{"compound": "cubic In2O3", "system": "pair made of a substitutional N impurity at the O site and a vacant In site (NO–VIn)", "method": "PBE0", "trap level Et − Ev (+4/+2) [eV]": 1.39, "trap level Et − Ev (+2/0) [eV]": 2.76}